| Compound | Symmetry | Functional | Density of states at the Fermi energy [per eV per atom] |
|---|---|---|---|
| orthorhombic NiUSe$_{3}$ | Pnma | r²SCAN | 0.080 |
| AgZn4 | Immm | r²SCAN | 0.25 |
| Y2Pt5Cu2Zn | P4/mbm | r²SCAN | 0.34 |
| tetragonal MnCo$_{2}$Pt$_{9}$ | P4/mmm | r²SCAN | 0.80 |
| triclinic Au$_{4}$GaSb | P$\bar{1}$ | r²SCAN | 0.35 |
| rhombohedral Ba$_{2}$Pd$_{2}$Ag$_{15}$ | R$\bar{3}$m | r²SCAN | 0.31 |
| rhombohedral NiRuRhIr | R3m | r²SCAN | 1.20 |
| Ba2ZnGa3Al4 | P-4m2 | r²SCAN | 0.24 |
| hexagonal YMgIn | P6$_{3}$/mmc | r²SCAN | 0.18 |
| orthorhombic LaAuGa$_{2}$ | Cmcm | r²SCAN | 0.26 |
| Fe4CoIr | C2/m | r²SCAN | 0.46 |
| Zr12ZnIn3 | P4/mmm | r²SCAN | 0.86 |